Calculations on the (001) surface of SrIrIn₂ (Cmcm) (12.1 Å thick film) with HSE06 yield a calculated band gap of 0.00 eV. With PBEsol, we obtain for the (110) surface of LiCN (Pnma) (10.1 Å thick film) a calculated band gap of 5.19 eV.